Relaxed structures from a DFT study of Zn on Al's site in AlAs (F-43m)

They can include metastable forms and reference structures, such as a clean host or a free molecule. Learned potentials proposed many of the starting structures, and made any amorphous part.

A periodic cell (Al127As128Zn, charge -1), relaxed in HSE06:
256
Lattice="-11.3653 11.3653 11.3653 11.3653 -11.3653 11.3653 11.3653 11.3653 -11.3653" pbc="T T T"
Al 11.392 8.537 -8.536
Al 8.535 11.392 -8.535
As 7.105 7.106 -7.106
As 12.785 7.097 -7.097
As 9.946 9.946 -7.114
As 7.096 12.785 -7.096
Al 5.686 5.686 -5.686
Al 11.368 5.681 -5.681
Al 8.531 8.531 -5.692
Al 5.68 11.368 -5.68
As 7.105 4.263 -4.264
As 12.786 4.258 -4.258
As 4.263 7.105 -4.264
As 9.945 7.105 -4.264
As 7.104 9.945 -4.264
As 4.258 12.786 -4.258
Al 5.679 2.844 -2.844
Al 11.366 2.839 -2.839
Al 17.058 2.834 -2.834
Al 2.844 5.679 -2.844
Al 8.525 5.685 -2.844
Al 14.209 5.68 -2.84
Al 5.685 8.525 -2.844
Al 11.367 8.525 -2.846
Al 2.839 11.366 -2.839
Al 8.525 11.367 -2.845
Al 5.68 14.209 -2.84
Al 2.834 17.057 -2.834
As 1.423 1.423 -1.423
As 7.099 1.42 -1.42
As 12.787 1.419 -1.419
As 18.48 1.42 -1.419
As 4.269 4.269 -1.42
As 9.944 4.262 -1.421
As 15.629 4.26 -1.421
As 1.42 7.099 -1.42
As 7.107 7.107 -1.421
As 12.786 7.103 -1.422
As 4.262 9.944 -1.421
As 9.946 9.946 -1.423
As 1.419 12.788 -1.419
As 7.103 12.786 -1.422
As 4.26 15.629 -1.421
As 1.419 18.48 -1.42
Zn -0.001 0 -0.001
Al 5.669 0 0
Al 11.365 0 0
Al 17.062 0 0
Al 2.829 2.829 -0.027
Al 8.52 2.84 -0.002
Al 14.211 2.84 0.002
Al 0 5.669 0
Al 5.684 5.685 -0.003
Al 11.365 5.683 0
Al 2.84 8.52 -0.002
Al 8.526 8.526 -0.001
Al 0 11.365 0
Al 5.682 11.365 0
Al 2.84 14.211 0.002
Al 0 17.062 0
As 1.423 -1.423 1.423
As 7.099 -1.42 1.42
As 12.787 -1.419 1.419
As 18.48 -1.419 1.419
As -1.424 1.423 1.424
As 4.251 1.419 1.42
As 9.942 1.419 1.419
As 15.631 1.42 1.42
As 1.419 4.251 1.419
As 7.101 4.261 1.421
As 12.787 4.262 1.42
As -1.42 7.099 1.42
As 4.26 7.101 1.421
As 9.944 7.103 1.421
As 1.419 9.943 1.419
As 7.103 9.945 1.421
As -1.419 12.788 1.419
As 4.261 12.787 1.42
As 1.42 15.632 1.42
As -1.419 18.48 1.419
Al 5.679 -2.844 2.844
Al 11.366 -2.839 2.839
Al 17.057 -2.834 2.834
Al 2.829 -0.027 2.83
Al 8.52 -0.002 2.84
Al 14.21 0.002 2.84
Al -0.028 2.83 2.83
Al 5.673 2.834 2.834
Al 11.364 2.839 2.839
Al 17.051 2.844 2.844
Al -2.844 5.679 2.844
Al 2.834 5.673 2.834
Al 8.521 5.68 2.84
Al 14.205 5.685 2.844
Al -0.002 8.52 2.84
Al 5.68 8.521 2.84
Al 11.363 8.525 2.845
Al -2.839 11.366 2.839
Al 2.839 11.365 2.839
Al 8.525 11.364 2.845
Al 0.001 14.211 2.84
Al 5.685 14.205 2.844
Al -2.834 17.058 2.834
Al 2.844 17.051 2.844
As 7.105 -4.264 4.264
As 12.786 -4.258 4.258
As 4.269 -1.42 4.269
As 9.944 -1.421 4.262
As 15.629 -1.421 4.261
As 1.419 1.42 4.251
As 7.101 1.42 4.261
As 12.786 1.42 4.262
As -1.42 4.27 4.27
As 4.259 4.259 4.26
As 9.944 4.258 4.258
As 15.625 4.263 4.264
As -4.264 7.105 4.264
As 1.42 7.101 4.261
As 7.101 7.102 4.26
As 12.786 7.105 4.264
As -1.421 9.944 4.262
As 4.258 9.944 4.258
As 9.945 9.945 4.266
As -4.258 12.786 4.258
As 1.42 12.787 4.262
As 7.104 12.786 4.264
As -1.421 15.63 4.26
As 4.263 15.625 4.264
Al 5.686 -5.686 5.686
Al 11.368 -5.681 5.681
Al 2.844 -2.844 5.679
Al 8.525 -2.844 5.685
Al 14.209 -2.84 5.68
Al 0 0 5.669
Al 5.685 -0.003 5.685
Al 11.365 0 5.683
Al -2.844 2.844 5.679
Al 2.834 2.834 5.673
Al 8.521 2.84 5.68
Al 14.205 2.844 5.685
Al -5.686 5.686 5.686
Al -0.003 5.685 5.685
Al 5.679 5.679 5.679
Al 11.362 5.68 5.68
Al -2.844 8.525 5.685
Al 2.84 8.522 5.68
Al 8.521 8.521 5.686
Al -5.68 11.368 5.68
Al 0 11.365 5.683
Al 5.68 11.362 5.68
Al -2.84 14.209 5.68
Al 2.843 14.205 5.685
As 7.106 -7.106 7.106
As 12.785 -7.097 7.097
As 4.263 -4.264 7.105
As 9.944 -4.264 7.105
As 1.42 -1.42 7.099
As 7.107 -1.421 7.107
As 12.786 -1.421 7.104
As -1.42 1.42 7.099
As 4.26 1.421 7.101
As 9.944 1.421 7.104
As -4.264 4.264 7.105
As 1.42 4.261 7.101
As 7.101 4.26 7.102
As 12.786 4.264 7.105
As -7.106 7.106 7.106
As -1.421 7.107 7.107
As 4.26 7.102 7.102
As 9.946 7.096 7.096
As -4.264 9.945 7.105
As 1.421 9.945 7.104
As 7.096 9.946 7.096
As -7.096 12.785 7.096
As -1.422 12.786 7.104
As 4.264 12.786 7.105
Al 11.392 -8.536 8.536
Al 8.531 -5.693 8.532
Al 5.685 -2.844 8.525
Al 11.367 -2.846 8.525
Al 2.84 -0.002 8.52
Al 8.526 -0.001 8.526
Al -0.002 2.84 8.52
Al 5.68 2.84 8.522
Al 11.363 2.846 8.525
Al -2.844 5.685 8.525
Al 2.84 5.68 8.522
Al 8.521 5.686 8.521
Al -5.692 8.531 8.531
Al -0.001 8.526 8.527
Al 5.686 8.521 8.521
Al 11.338 8.536 8.535
Al 8.536 11.338 8.536
Al -8.536 11.392 8.535
Al -2.846 11.367 8.525
Al 2.845 11.364 8.525
As 9.946 -7.115 9.946
As 7.105 -4.264 9.944
As 4.262 -1.421 9.944
As 9.946 -1.423 9.946
As 1.419 1.419 9.943
As 7.103 1.422 9.945
As -1.421 4.262 9.944
As 4.258 4.258 9.945
As 9.945 4.267 9.945
As -4.265 7.105 9.945
As 1.421 7.104 9.945
As 7.096 7.096 9.945
As -7.114 9.946 9.945
As -1.423 9.946 9.946
As 4.266 9.945 9.945
As 9.942 9.942 9.942
Al 8.536 8.536 11.338
Al 8.536 -8.536 11.393
Al 5.68 -5.68 11.368
Al 2.839 -2.839 11.366
Al 8.525 -2.846 11.367
Al 0 0 11.365
Al 5.683 0 11.365
Al -2.839 2.839 11.366
Al 2.839 2.839 11.365
Al 8.525 2.846 11.364
Al -5.681 5.68 11.369
Al 0 5.683 11.365
Al 5.68 5.681 11.362
Al -8.536 8.536 11.392
Al -2.846 8.525 11.367
Al 2.845 8.525 11.364
As 7.096 -7.096 12.785
As 4.258 -4.258 12.786
As 1.419 -1.419 12.788
As 7.103 -1.422 12.786
As -1.42 1.419 12.788
As 4.262 1.42 12.787
As -4.258 4.258 12.786
As 1.42 4.262 12.787
As 7.104 4.264 12.786
As -7.097 7.097 12.785
As -1.422 7.104 12.786
As 4.264 7.105 12.786
Al 5.68 -2.84 14.209
Al 2.84 0.002 14.211
Al 0.001 2.84 14.211
Al 5.685 2.844 14.205
Al -2.84 5.68 14.209
Al 2.844 5.685 14.205
As 4.26 -1.421 15.629
As 1.42 1.42 15.631
As -1.421 4.261 15.63
As 4.263 4.264 15.626
Al 2.834 -2.834 17.057
Al 0 0 17.061
Al -2.834 2.834 17.057
Al 2.844 2.844 17.051
As 1.419 -1.419 18.479
As -1.42 1.419 18.479

A periodic cell (Al127As128Zn, charge -1), relaxed in DD-r2SCAN (12.1% exact exchange):
256
Lattice="-11.3351 11.3351 11.3351 11.3351 -11.3351 11.3351 11.3351 11.3351 -11.3351" pbc="T T T"
Al 11.361 8.515 -8.515
Al 8.515 11.362 -8.515
As 7.086 7.087 -7.086
As 12.75 7.079 -7.078
As 9.919 9.919 -7.095
As 7.078 12.751 -7.078
Al 5.67 5.671 -5.67
Al 11.338 5.666 -5.666
Al 8.508 8.509 -5.677
Al 5.666 11.338 -5.666
As 7.085 4.252 -4.252
As 4.252 7.086 -4.252
As 9.918 7.086 -4.252
As 7.085 9.918 -4.252
As 12.752 4.247 -4.247
As 4.247 12.752 -4.247
Al 5.663 2.836 -2.836
Al 11.335 2.832 -2.831
Al 17.012 2.826 -2.826
Al 2.836 5.664 -2.836
Al 8.502 5.67 -2.836
Al 14.171 5.665 -2.832
Al 5.669 8.502 -2.836
Al 11.336 8.502 -2.837
Al 2.831 11.336 -2.831
Al 8.502 11.337 -2.837
Al 5.665 14.171 -2.832
Al 2.826 17.012 -2.826
As 1.416 1.416 -1.416
As 7.08 1.417 -1.416
As 12.753 1.416 -1.415
As 18.43 1.416 -1.415
As 15.587 4.249 -1.416
As 4.256 4.257 -1.415
As 9.917 4.25 -1.416
As 1.416 7.08 -1.416
As 7.087 7.088 -1.417
As 12.751 7.085 -1.417
As 4.25 9.917 -1.416
As 9.919 9.919 -1.418
As 1.415 12.754 -1.415
As 7.084 12.752 -1.417
As 4.249 15.588 -1.416
As 1.415 18.43 -1.415
Zn -0.001 0 0
Al 5.653 0 0
Al 11.335 0 0
Al 17.016 0 0
Al 2.819 2.82 -0.026
Al 8.497 2.833 -0.001
Al 14.172 2.833 0.002
Al -0.001 5.654 0
Al 5.668 5.669 -0.003
Al 11.334 5.668 0
Al 2.832 8.497 -0.001
Al 8.503 8.503 0
Al -0.001 11.335 0
Al 5.667 11.335 0
Al 2.832 14.173 0.002
Al -0.001 17.016 0
As 1.416 -1.416 1.417
As 7.08 -1.417 1.417
As 12.753 -1.416 1.416
As 18.43 -1.416 1.416
As -1.417 1.416 1.417
As 4.239 1.416 1.416
As 9.916 1.416 1.416
As 15.589 1.417 1.417
As 1.415 4.24 1.416
As 7.082 4.249 1.417
As 12.752 4.25 1.417
As -1.417 7.08 1.417
As 4.249 7.082 1.417
As 9.918 7.085 1.418
As 1.415 9.917 1.416
As 7.084 9.918 1.418
As -1.416 12.754 1.416
As 4.25 12.753 1.417
As 1.416 15.59 1.417
As -1.416 18.43 1.416
Al 5.663 -2.836 2.836
Al 11.335 -2.832 2.832
Al 17.012 -2.826 2.827
Al 2.819 -0.026 2.82
Al 8.497 -0.002 2.833
Al 14.172 0.001 2.833
Al -0.027 2.82 2.82
Al 5.657 2.826 2.827
Al 11.334 2.832 2.832
Al 17.006 2.836 2.837
Al -2.837 5.664 2.837
Al 2.826 5.658 2.827
Al 8.498 5.665 2.833
Al 14.167 5.67 2.837
Al -0.002 8.497 2.833
Al 5.665 8.499 2.833
Al 11.333 8.502 2.838
Al -2.832 11.336 2.832
Al 2.831 11.335 2.832
Al 8.502 11.334 2.838
Al 0.001 14.173 2.833
Al 5.669 14.168 2.837
Al -2.827 17.012 2.827
Al 2.836 17.006 2.836
As 12.752 -4.247 4.248
As 15.587 -1.417 4.25
As 1.415 1.416 4.241
As 7.082 1.417 4.25
As 4.248 4.248 4.249
As 9.917 4.247 4.248
As 1.416 7.082 4.25
As 7.082 7.083 4.25
As 4.247 9.918 4.248
As -4.248 12.752 4.248
As -1.417 15.588 4.25
As 7.085 -4.252 4.252
As 4.256 -1.416 4.257
As 9.917 -1.417 4.251
As 12.752 1.417 4.251
As -1.416 4.257 4.257
As 15.584 4.252 4.253
As -4.253 7.086 4.253
As 12.751 7.086 4.253
As -1.417 9.917 4.251
As 9.918 9.919 4.255
As 1.416 12.753 4.251
As 7.085 12.752 4.253
As 4.252 15.584 4.252
Al 5.67 -5.671 5.671
Al 11.338 -5.666 5.667
Al 2.836 -2.836 5.664
Al 8.502 -2.836 5.67
Al 14.171 -2.833 5.666
Al -0.001 0 5.654
Al 5.668 -0.003 5.669
Al 11.335 0 5.668
Al -2.837 2.836 5.664
Al 2.826 2.826 5.658
Al 8.498 2.833 5.666
Al 14.167 2.836 5.67
Al -5.671 5.671 5.671
Al -0.004 5.669 5.669
Al 5.664 5.664 5.665
Al 11.331 5.666 5.666
Al -2.837 8.503 5.67
Al 2.832 8.499 5.666
Al 8.498 8.499 5.672
Al -5.667 11.338 5.667
Al -0.001 11.335 5.668
Al 5.666 11.332 5.667
Al -2.833 14.171 5.666
Al 2.836 14.168 5.67
As 7.086 -7.087 7.087
As 12.75 -7.079 7.079
As 4.252 -4.252 7.086
As 9.918 -4.253 7.086
As 1.416 -1.417 7.081
As 7.087 -1.417 7.088
As 12.751 -1.418 7.085
As -1.417 1.417 7.081
As 4.249 1.417 7.083
As 9.918 1.418 7.085
As 1.416 4.249 7.083
As 7.082 4.249 7.083
As -4.253 4.252 7.086
As 12.751 4.253 7.086
As -7.087 7.087 7.087
As -1.418 7.088 7.088
As 4.249 7.083 7.083
As 9.919 7.079 7.079
As -4.253 9.918 7.086
As 1.417 9.918 7.085
As 7.078 9.919 7.079
As -7.079 12.751 7.079
As -1.418 12.752 7.085
As 4.252 12.752 7.086
Al 11.361 -8.515 8.516
Al 8.508 -5.677 8.509
Al 5.669 -2.836 8.503
Al 11.336 -2.838 8.503
Al 2.832 -0.002 8.498
Al 8.503 0 8.504
Al -0.002 2.833 8.498
Al 5.665 2.833 8.499
Al 11.333 2.838 8.503
Al -2.837 5.67 8.503
Al 2.832 5.665 8.499
Al 8.498 5.671 8.499
Al -5.678 8.509 8.509
Al -0.001 8.503 8.504
Al 5.671 8.499 8.499
Al 11.308 8.515 8.516
Al -2.839 11.337 8.503
Al 2.837 11.334 8.503
Al 8.515 11.309 8.516
Al -8.516 11.362 8.516
As 9.919 -7.095 9.92
As 7.085 -4.253 9.919
As 4.25 -1.417 9.918
As 9.919 -1.419 9.92
As 1.415 1.416 9.917
As 7.084 1.418 9.919
As 4.247 4.247 9.918
As -1.417 4.25 9.918
As 9.918 4.255 9.919
As -4.253 7.086 9.919
As 1.417 7.085 9.919
As 7.078 7.079 9.92
As -7.096 9.919 9.92
As -1.419 9.919 9.92
As 4.254 9.918 9.919
As 9.918 9.919 9.919
Al 5.666 -5.666 11.339
Al 2.831 -2.832 11.336
Al 8.502 -2.838 11.337
Al -0.001 0 11.336
Al 5.667 0 11.335
Al -2.832 2.832 11.336
Al 2.831 2.832 11.335
Al 8.502 2.838 11.334
Al -5.667 5.666 11.339
Al -0.001 5.668 11.336
Al 5.666 5.666 11.332
Al -2.838 8.502 11.337
Al 2.837 8.502 11.334
Al 8.515 8.515 11.309
Al 8.515 -8.515 11.362
Al -8.516 8.515 11.362
As 7.078 -7.079 12.751
As 4.247 -4.247 12.753
As 1.415 -1.416 12.754
As 7.084 -1.418 12.752
As -1.416 1.416 12.754
As 4.25 1.417 12.753
As -4.248 4.247 12.753
As 1.416 4.25 12.753
As 7.085 4.253 12.752
As -7.079 7.079 12.751
As -1.418 7.085 12.752
As 4.252 7.086 12.752
Al 5.665 -2.833 14.172
Al 2.832 0.001 14.173
Al 0.001 2.833 14.173
Al 5.669 2.836 14.168
Al -2.833 5.665 14.172
Al 2.836 5.67 14.168
As 4.249 -1.417 15.588
As 1.416 1.417 15.59
As -1.418 4.249 15.588
As 4.252 4.252 15.585
Al 2.826 -2.826 17.013
Al -0.001 0 17.017
Al -2.827 2.826 17.013
Al 2.836 2.836 17.007
As 1.415 -1.416 18.431
As -1.416 1.416 18.431

A periodic cell (Al127As128Zn, net moment 1 μB), relaxed in r2SCAN:
256
Lattice="-11.3575 11.3575 11.3575 11.3575 -11.3575 11.3575 11.3575 11.3575 -11.3575" pbc="T T T"
Al 11.356 8.518 -8.518
Al 8.517 11.358 -8.518
As 7.098 7.098 -7.099
As 12.776 7.097 -7.098
As 9.937 9.937 -7.098
Al 5.678 5.68 -5.678
Al 11.356 5.678 -5.679
Al 8.517 8.517 -5.678
Al 14.197 8.516 -5.678
Al 11.356 11.356 -5.677
Al 8.512 14.197 -5.679
As 7.098 4.263 -4.255
As 4.259 7.099 -4.26
As 9.937 7.098 -4.258
As 15.616 7.095 -4.259
As 7.097 9.938 -4.259
As 4.261 12.779 -4.26
Al 5.678 2.84 -2.84
Al 11.356 2.838 -2.839
Al 17.033 2.841 -2.842
Al 8.518 5.68 -2.837
Al 14.196 5.675 -2.84
Al 5.676 8.519 -2.839
Al 11.357 8.516 -2.838
Al 8.514 11.356 -2.838
Al 5.677 14.198 -2.839
Al 2.84 17.037 -2.839
As 7.098 1.42 -1.42
As 18.454 1.421 -1.42
As 15.607 4.249 -1.42
As 4.259 4.261 -1.42
As 9.938 4.259 -1.419
As 7.097 7.1 -1.419
As 12.779 7.098 -1.419
As 4.257 9.939 -1.42
As 9.938 9.938 -1.419
As 1.429 12.786 -1.419
As 7.097 12.778 -1.419
As 4.262 15.621 -1.419
As 1.419 18.456 -1.419
Al -0.001 0.001 0
Al 11.355 -0.002 0
Al 17.036 0.003 0
Al 2.839 2.84 -0.006
Al 8.519 2.839 0
Al 14.191 2.835 -0.001
Al 5.677 5.679 0
Al 11.358 5.678 0
Al 2.832 8.52 -0.002
Al 8.517 8.518 0.001
Al 5.676 11.357 0
Al 2.843 14.202 -0.001
Al 0 17.035 0
As 1.42 -1.421 1.42
As 7.098 -1.42 1.421
As 12.776 -1.42 1.42
As 18.456 -1.419 1.419
As 4.259 1.419 1.42
As 9.937 1.419 1.42
As 15.615 1.419 1.419
As 1.42 4.258 1.418
As 7.099 4.258 1.42
As 12.777 4.259 1.42
As 18.45 4.261 1.417
As -1.414 7.092 1.426
As 4.259 7.1 1.418
As 9.938 7.099 1.42
As 1.417 9.943 1.417
As 7.097 9.937 1.419
As -1.419 12.771 1.421
As 4.259 12.778 1.419
As 1.419 15.616 1.42
As -1.421 18.455 1.42
Al 5.68 -2.842 2.84
Al 11.357 -2.839 2.841
Al 17.038 -2.839 2.838
Al 2.84 -0.001 2.839
Al 8.52 -0.002 2.84
Al 14.197 0 2.839
Al -0.005 2.843 2.835
Al 5.679 2.838 2.839
Al 11.358 2.84 2.839
Al 17.034 2.842 2.836
Al 2.835 5.683 2.835
Al 8.518 5.679 2.839
Al 14.199 5.682 2.836
Al -0.015 8.523 2.825
Al 5.677 8.518 2.839
Al 11.358 8.518 2.84
Al 2.836 11.359 2.836
Al 8.518 11.355 2.838
Al -0.004 14.194 2.836
Al 5.678 14.196 2.839
Al -2.84 17.035 2.84
Al 2.838 17.035 2.839
As 7.098 -4.26 4.261
As 12.776 -4.259 4.26
As 4.261 -1.421 4.263
As 9.938 -1.42 4.261
As 15.62 -1.42 4.255
As 1.42 1.419 4.26
As 7.099 1.417 4.263
As 12.778 1.421 4.257
As 18.454 1.42 4.258
As -1.422 4.258 4.26
As 4.259 4.258 4.26
As 9.938 4.259 4.259
As 15.616 4.26 4.258
As 1.42 7.1 4.26
As 7.099 7.098 4.26
As 12.777 7.098 4.259
As -1.423 9.943 4.257
As 4.259 9.939 4.258
As 9.938 9.937 4.259
As -4.26 12.786 4.269
As 1.418 12.777 4.258
As 7.098 12.773 4.255
As -1.42 15.616 4.259
As 4.257 15.615 4.257
Al 11.353 -5.675 5.682
Al 8.521 -2.843 5.684
Al 14.2 -2.838 5.674
Al 5.685 -0.007 5.686
Al 11.36 0.001 5.679
Al 17.035 0 5.678
Al 2.839 2.839 5.68
Al 8.52 2.839 5.68
Al 14.197 2.841 5.678
Al -0.005 5.683 5.676
Al 5.679 5.68 5.68
Al 11.358 5.68 5.679
Al -2.842 8.52 5.672
Al 2.839 8.524 5.679
Al 8.519 8.519 5.68
Al 14.191 8.519 5.683
Al -0.004 11.359 5.676
Al 5.678 11.358 5.678
Al -2.841 14.202 5.683
Al 2.837 14.196 5.678
Al 8.516 14.193 5.674
Al 5.677 17.033 5.679
As 12.776 -7.098 7.099
As 9.939 -4.26 7.105
As 1.422 -1.421 7.102
As 7.106 -1.427 7.113
As 12.786 -1.42 7.09
As -1.42 1.419 7.099
As 4.264 1.415 7.104
As 9.94 1.42 7.099
As -4.261 4.261 7.099
As 1.42 4.258 7.1
As 7.099 4.256 7.102
As 12.778 4.261 7.098
As -7.1 7.099 7.099
As -1.422 7.1 7.099
As 4.259 7.098 7.099
As 9.937 7.098 7.099
As -4.261 9.939 7.097
As 1.418 9.939 7.099
As 7.098 9.938 7.098
As 12.772 9.938 7.102
As -7.101 12.779 7.101
As -1.421 12.778 7.099
As 4.257 12.775 7.097
As 1.417 15.615 7.098
As 7.098 15.607 7.09
Al 11.353 -8.515 8.517
Al 8.495 -5.672 8.518
Al 14.193 -5.675 8.517
Al 5.693 -2.863 8.533
Al 11.35 -2.817 8.519
Al 2.846 -0.007 8.525
Al 8.541 -0.015 8.533
Al 14.195 0.003 8.516
Al -0.001 2.838 8.52
Al 5.685 2.833 8.525
Al 11.36 2.839 8.518
Al -2.84 5.679 8.517
Al 2.84 5.68 8.52
Al 8.52 5.678 8.52
Al -5.679 8.519 8.516
Al -0.001 8.518 8.518
Al 5.679 8.521 8.52
Al 11.355 8.518 8.521
Al -8.52 11.358 8.517
Al -2.84 11.357 8.516
Al 2.838 11.358 8.518
Al 8.517 11.36 8.519
As 12.775 -9.938 9.937
As 9.934 -7.097 9.933
As 7.11 -4.274 9.95
As 12.775 -4.256 9.933
As 4.273 -1.427 9.946
As 9.953 -1.431 9.95
As 1.422 1.417 9.939
As 7.106 1.406 9.946
As -1.42 4.259 9.939
As 4.261 4.256 9.939
As 9.938 4.257 9.939
As -4.259 7.1 9.938
As 1.42 7.098 9.939
As 7.098 7.098 9.938
As -7.099 9.938 9.938
As -1.421 9.937 9.938
As 4.258 9.938 9.938
As 9.936 9.938 9.939
As 1.415 12.773 9.938
Al 5.678 -5.672 11.335
Zn 8.495 -2.817 11.335
Al 11.35 0 11.335
Al 8.515 -8.511 11.355
Al 11.343 -5.665 11.353
Al 2.844 -2.843 11.361
Al 0 -0.001 11.36
Al 5.693 -0.015 11.381
Al -2.841 2.839 11.359
Al 2.839 2.839 11.36
Al 8.521 2.834 11.361
Al -5.677 5.68 11.358
Al -0.001 5.679 11.358
Al 5.68 5.678 11.36
Al -8.518 8.517 11.357
Al -2.84 8.518 11.357
Al 2.84 8.519 11.359
Al 8.518 8.519 11.358
Al -5.678 11.356 11.355
As 9.936 -9.938 12.776
As 4.265 -4.26 12.779
As 1.421 -1.42 12.778
As 7.11 -1.431 12.793
As -1.42 1.419 12.777
As 4.259 1.42 12.781
As -4.259 4.259 12.778
As 1.419 4.259 12.778
As 7.098 4.257 12.778
As -7.099 7.098 12.778
As -1.421 7.099 12.779
As 4.259 7.098 12.777
Al 8.513 -5.664 14.183
Al 5.678 -2.817 14.19
Al 2.839 0.001 14.201
Al 8.495 0 14.19
Al -0.002 2.84 14.198
Al 5.677 2.839 14.201
Al -2.84 5.678 14.198
Al 2.838 5.68 14.198
As 7.093 -4.256 15.615
As 4.249 -1.42 15.627
As 1.417 1.421 15.618
As -1.42 4.259 15.617
As 4.257 4.261 15.618
Al 5.677 -5.675 17.033
Al -0.001 0 17.037
Al 5.675 0.003 17.035
Al 2.837 2.841 17.037
As -1.421 1.419 18.455
